Calculated properties

K2HfO3 (space group P63/mcm, hexagonal) by r²SCAN => net magnetic moment 0.00 μB/atom
MgB2O4 (space group C2/c, monoclinic) by HSE => calculated band gap 8.81 eV
HfZr3N (space group Pmn21, orthorhombic) by r²SCAN => bulk modulus 126 GPa
Ta2Se (space group P63/mmc, hexagonal) by r2SCAN+rVV10 => width of the hyperbolic range of photon energy 0.00 eV, chroma C* 3, lightness L* 73, redness a* 1, yellowness b* -3, least plasma energy over polarisations 4.11 eV
otavite (CdCO3) (space group R-3c) by HSE => calculated least direct gap 5.69 eV
Hf3Ni2Si3 (space group Cmcm), (010) surface, no spin by r²SCAN => surface energy 2.11 J/m2
La2Mg6Sn3 (space group P-62m, hexagonal) by r²SCAN => volume 26.5 Å³/atom
Pb2MgO3 (space group Pnma, orthorhombic) by AMSET without the carriers' screening of phonons (r2SCAN's bands fitted to HSE06's, with spin-orbit coupling) => share of polar phonons in the pure crystal's scattering of holes at 600 K 97 %, ratio of the best axis's peak power factor with holes at 600 K by AMSET to the worst axis's at that doping 2.2, peak power factor with holes at 600 K by AMSET along the best axis 2.8 μW/(cm K²), conductivity with 10¹⁹ holes per cm³ at 600 K by AMSET 3 S/cm, mobility with 10¹⁹ holes per cm³ at 600 K by AMSET 2 cm²/(V s)